DFT results

Within PBEsol, Mn2FePb3 (Cmmm) is found to have a ρ<sub>calc</sub> of 11.35 g/cm^3, an average distance from each atom to its closest neighbor of 2.717 Å, a cell parameter a of 5.412 Å, a b of 9.324 Å, a lattice parameter c of 4.567 Å and a Pb-site bond length averaged over the 6 nearest neighbours of 2.743 Å. SrAg<sub>4</sub>Zn intermetallic (P-6m2) (+2% (0001) biaxial strain) was studied in r²SCAN, where its mean atomic volume equals 22 A^3/atom.